r²SCAN with HSE06 band edges predicts that the point defect Fe(Te) in γ-tellurium dioxide (space group P2₁2₁2₁) has a number of unpaired electrons (q = +2) of 2, a number of unpaired electrons (q = +1) of 3, a number of unpaired electrons (q = 0) of 4, a number of unpaired electrons (q = -1) of 5, a number of unpaired electrons (q = -2) of 4 and a number of unpaired electrons (q = -4) of 4.